DFT results

1. Ca$_2$TiSnO$_6$ (#160), on the lattice of Pb2TiSnO6: DFT (PBE) average nearest-neighbour interatomic distance 2.068 Å
2. Sr$_3$SeTe$_2$ (#187), on the lattice of Ca3SeTe2: HSE06 hybrid DFT theoretical direct gap E$_g$,dir 3.085 eV
3. zincblende GaSb (#216): SevenNet-0 (machine-learned potential) bulk elastic modulus 41 GPa [experimental value: bulk modulus = 55 GPa (crystalline)]
4. Co$_3$Ir (#25), +2% biaxial strain in the (001) plane: DFT (PBE) theoretical VBM–CBM gap 0.00 eV
5. SbGaSe2Te, sheet, +0.5% biaxial strain in its plane: PW91 theoretical direct gap E$_g$,dir 0.834 eV
6. Sr$_3$Ti$_2$ZrO$_9$ (#123), at 2 GPa: DFT (PBE) mean atomic volume 12.9 A^3/atom
7. InAlPAs (#156), -2.4% biaxial strain in the (0001) plane: revPBE+D3(BJ) (remark: without LO-TO splitting) highest phonon wavenumber at q = 0 (without LO–TO splitting) 426 cm-1
8. Mo3WSe8 (Pmm2), +1.5% biaxial strain in the (010) plane, other dimensions held: PBE0 theoretical direct gap E$_g$,dir 2.332 eV
9. Cr$_4$Al$_{13}$As$_4$ (#216): DFT (PBE) formation enthalpy -0.10 eV/atom
10. CaYNH$_2$ (#187), on the lattice of CaScNH2: rev-vdW-DF2 density of states N(E) averaged over approximately E$_F$ ± 0.2 eV 0.416 states/eV per atom
11. Mo$_2$SeTe$_3$, nanosheet, -1% uniaxial strain along a shortest lattice vector: DFT (PBE) lattice parameter a 3.452 Å, unit-cell edge length b 6.048 Å, average nearest-neighbour interatomic distance 2.636 Å, height difference Δz between the highest and lowest atoms 3.697 Å, shortest bond length from Te to its first coordination sphere 2.715 Å, distance from tellurium to the furthest atom in its first coordination sphere 2.738 Å
12. ZrGeO$_4$ (#119), at 6 GPa: DFT (PBEsol) conduction-band effective mass 0.60 m_0
13. HfZrSi2O8 (I-4m2), -0.8% uniaxial strain along [100]: DFT (PBEsol) (remark: doubtful) conduction-band effective mass 1.83 m_0
14. V$_6$FePd (#200): SevenNet-l3i5 (machine-learned potential) polycrystalline longitudinal sound velocity 6.048 km s⁻¹, shear sound speed (polycrystalline) 2.748 km s⁻¹, θ$_D$ from the mean sound velocity 389.8 K
15. CdZn$_3$Se$_4$ (#215): DFT (PBEsol) mean atomic volume 23.8 A^3/atom
16. CdZn$_2$Te$_3$ (#44): MACE-MPA-0 (machine-learned potential) formation enthalpy -0.49 eV/atom